{"formula": "orthorhombic Hf1 Mn1 Nb2", "sg": "Immm, no. 71", "xc": "r2SCAN meta-GGA", "zz component of the Hf electric-field-gradient tensor in its principal axis system [×10²¹ V/m²]": -7.51, "EFG asymmetry parameter η at the Hf site": 0.90, "modulus of the hafnium nuclear quadrupole coupling e²Qq/h [MHz]": 612, "highest zero-field quadrupole resonance frequency of the Hf nuclei [MHz]": 120, "zz component of the Nb electric-field-gradient tensor in its principal axis system [×10²¹ V/m²]": 3.35, "EFG asymmetry parameter η at the Nb site": 0.68}
{"formula": "CaSi2B2O8", "sg": "Pnma", "xc": "r2SCAN meta-GGA", "zz component of the Ca electric-field-gradient tensor in its principal axis system [×10²¹ V/m²]": 1.25, "EFG asymmetry parameter η at the Ca site": 0.65, "modulus of the calcium nuclear quadrupole coupling e²Qq/h [MHz]": 1.23, "highest zero-field quadrupole resonance frequency of the Ca nuclei [MHz]": 0.252, "zz component of the Si electric-field-gradient tensor in its principal axis system [×10²¹ V/m²]": 1.01, "EFG asymmetry parameter η at the Si site": 0.72}
{"formula": "tetragonal Mn9 Si2 Y1", "sg": "I4_1/amd, no. 141", "xc": "r2SCAN meta-GGA", "zz component of the Y electric-field-gradient tensor in its principal axis system [×10²¹ V/m²]": 0.76, "EFG asymmetry parameter η at the Y site": 0.10, "zz component of the Si electric-field-gradient tensor in its principal axis system [×10²¹ V/m²]": 3.20, "EFG asymmetry parameter η at the Si site": 0.21}
{"formula": "monoclinic Ni2 Pd3 Ti4", "sg": "C2/m, no. 12", "xc": "r2SCAN meta-GGA", "zz component of the Ni electric-field-gradient tensor in its principal axis system [×10²¹ V/m²]": -2.44, "EFG asymmetry parameter η at the Ni site": 0.80, "modulus of the nickel nuclear quadrupole coupling e²Qq/h [MHz]": 9.55, "highest zero-field quadrupole resonance frequency of the Ni nuclei [MHz]": 5.27}
{"formula": "YVSi", "sg": "P4/nmm", "xc": "r2SCAN meta-GGA", "zz component of the Si electric-field-gradient tensor in its principal axis system [×10²¹ V/m²]": 0.56, "EFG asymmetry parameter η at the Si site": 0.00}
{"formula": "monoclinic H2 O7 P2 Zn1", "sg": "C2/c, no. 15", "xc": "r2SCAN meta-GGA", "zz component of the Zn electric-field-gradient tensor in its principal axis system [×10²¹ V/m²]": 6.28, "EFG asymmetry parameter η at the Zn site": 0.49, "modulus of the zinc nuclear quadrupole coupling e²Qq/h [MHz]": 18.5, "highest zero-field quadrupole resonance frequency of the Zn nuclei [MHz]": 5.33, "zz component of the H electric-field-gradient tensor in its principal axis system [×10²¹ V/m²]": 2.43, "EFG asymmetry parameter η at the H site": 0.13}
{"formula": "tetragonal Co3 Hf2 Mg1", "sg": "P4/mmm, no. 123", "xc": "r2SCAN meta-GGA", "zz component of the Mg electric-field-gradient tensor in its principal axis system [×10²¹ V/m²]": -0.39, "EFG asymmetry parameter η at the Mg site": 0.00, "modulus of the magnesium nuclear quadrupole coupling e²Qq/h [MHz]": 1.88, "highest zero-field quadrupole resonance frequency of the Mg nuclei [MHz]": 0.563, "zz component of the Hf electric-field-gradient tensor in its principal axis system [×10²¹ V/m²]": 5.08, "EFG asymmetry parameter η at the Hf site": 0.00}
{"formula": "Mg4CuZn2", "sg": "R-3m", "xc": "r2SCAN meta-GGA", "zz component of the Cu electric-field-gradient tensor in its principal axis system [×10²¹ V/m²]": 0.36, "EFG asymmetry parameter η at the Cu site": 0.00, "modulus of the copper nuclear quadrupole coupling e²Qq/h [MHz]": 1.92, "highest zero-field quadrupole resonance frequency of the Cu nuclei [MHz]": 0.958, "zz component of the Zn electric-field-gradient tensor in its principal axis system [×10²¹ V/m²]": -0.43, "EFG asymmetry parameter η at the Zn site": 0.00}
{"formula": "orthorhombic Mn1 Rh3", "sg": "Cmmm, no. 65", "xc": "r2SCAN meta-GGA", "zz component of the Mn electric-field-gradient tensor in its principal axis system [×10²¹ V/m²]": 1.70, "EFG asymmetry parameter η at the Mn site": 0.16, "modulus of the manganese nuclear quadrupole coupling e²Qq/h [MHz]": 13.6, "highest zero-field quadrupole resonance frequency of the Mn nuclei [MHz]": 4.06}
{"formula": "monoclinic As1 F1 S1", "sg": "P2_1/m, no. 11", "xc": "r²SCAN+rVV10", "zz component of the As electric-field-gradient tensor in its principal axis system [×10²¹ V/m²]": -23.7, "EFG asymmetry parameter η at the As site": 0.97, "modulus of the arsenic nuclear quadrupole coupling e²Qq/h [MHz]": 178, "highest zero-field quadrupole resonance frequency of the As nuclei [MHz]": 102, "zz component of the S electric-field-gradient tensor in its principal axis system [×10²¹ V/m²]": -18.6, "EFG asymmetry parameter η at the S site": 0.42}
{"formula": "cubic Br6 Eu1 Fr2 Li1", "sg": "Fm-3m, no. 225", "xc": "r²SCAN+rVV10", "zz component of the Fr electric-field-gradient tensor in its principal axis system [×10²¹ V/m²]": -0.47, "EFG asymmetry parameter η at the Fr site": 0.00, "zz component of the Li electric-field-gradient tensor in its principal axis system [×10²¹ V/m²]": 0.00, "zz component of the Br electric-field-gradient tensor in its principal axis system [×10²¹ V/m²]": 10.5, "EFG asymmetry parameter η at the Br site": 0.22, "modulus of the bromine nuclear quadrupole coupling e²Qq/h [MHz]": 78.2}
{"formula": "thiospinel Ni2CoS4", "xc": "r2SCAN meta-GGA", "zz component of the Ni electric-field-gradient tensor in its principal axis system [×10²¹ V/m²]": -1.99, "EFG asymmetry parameter η at the Ni site": 0.00, "modulus of the nickel nuclear quadrupole coupling e²Qq/h [MHz]": 7.78, "highest zero-field quadrupole resonance frequency of the Ni nuclei [MHz]": 3.89, "zz component of the Co electric-field-gradient tensor in its principal axis system [×10²¹ V/m²]": 0.00, "zz component of the S electric-field-gradient tensor in its principal axis system [×10²¹ V/m²]": -0.55}